DFT results

Ruddlesden-Popper Ba2SnO4 (I4/mmm), +2% uniaxial strain along [110] by r²SCANh → onset of strong absorption (10 per μm) 5.072 eV, reflectance at 589 nm 10.59 %, refractive index at 589 nm 1.964, extinction coefficient at 589 nm 0.000, refractive index at 193 nm 2.425, extinction coefficient at 193 nm 0.442
cubic barium zirconium fluoride BaZrF₆ (Fm3̄m), under biaxial strain of -0.75% in the (110) plane by HSE → onset of strong absorption (10 per μm) 9.719 eV, reflectance at 589 nm 2.108 %, refractive index at 589 nm 1.340, extinction coefficient at 589 nm 0.000, refractive index at 193 nm 1.413, extinction coefficient at 193 nm 0.000
Al5P2As3 (I-4m2) by HSE → onset of strong absorption (10 per μm) 3.886 eV, reflectance at 589 nm 23.83 %, refractive index at 589 nm 2.907, extinction coefficient at 589 nm 0.000, refractive index at 193 nm 2.084, extinction coefficient at 193 nm 2.914
HgTe (P3221), -3.6% uniaxial strain along [0001], other dimensions held by HSE → onset of strong absorption (10 per μm) 2.288 eV, reflectance at 589 nm 37.97 %, refractive index at 589 nm 4.200, extinction coefficient at 589 nm 0.202, refractive index at 193 nm 1.095, extinction coefficient at 193 nm 1.751 [experimental value: unstrained HgTe (F-43m): refractive index 3.7]
tetragonal Cu1 F1 Se1 Sr1 (P4/nmm), +1.5% biaxial strain in (001), no Poisson relaxation by HLE17 → onset of strong absorption (10 per μm) 3.337 eV, reflectance at 589 nm 17.25 %, refractive index at 589 nm 2.421, extinction coefficient at 589 nm 0.011, refractive index at 193 nm 2.373, extinction coefficient at 193 nm 1.223
Na2O (Pnma) by LAK → onset of strong absorption (10 per μm) 3.565 eV, reflectance at 589 nm 7.420 %, refractive index at 589 nm 1.749, extinction coefficient at 589 nm 0.000, refractive index at 193 nm 1.777, extinction coefficient at 193 nm 0.527
orthorhombic ordered Mg₀.₅Zn₀.₅GaAlO₄ (Imm2) by GW (G₀W₀@r²SCAN) → onset of strong absorption (10 per μm) 6.844 eV, reflectance at 589 nm 6.994 %, refractive index at 589 nm 1.719, extinction coefficient at 589 nm 0.000, refractive index at 193 nm 1.996, extinction coefficient at 193 nm 0.095
trigonal ordered Cd₀.₅Mg₀.₅Se₀.₇₅Te₀.₂₅ (P3m1) by GGA-PBEsol → onset of strong absorption (10 per μm) 2.697 eV, reflectance at 589 nm 23.29 %, refractive index at 589 nm 2.842, extinction coefficient at 589 nm 0.243, refractive index at 193 nm 1.821, extinction coefficient at 193 nm 1.970